[r2SCAN shifted to the HSE06 gap] potassium lanthanum neptunium oxide K4LaNp3O12 (Im-3m, No. 229): n(0) = 2.00, high-frequency dielectric constant = 4.00, real refractive index (589 nm) = 2.08, Vd = 13, photon energy hν at the 1 per micron onset of direct absorption = 2.84 eV, calculated offset of the absorption onset above the band gap = 0.12 eV
[r2SCAN+U shifted to the HSE06 gap] β-Ni2P2O7: n(0) = 1.74, high-frequency dielectric constant = 3.01, real refractive index (589 nm) = 1.75, long-wavelength birefringence = 0.019, birefringence Δn at 589 nm = 0.021, Vd = 58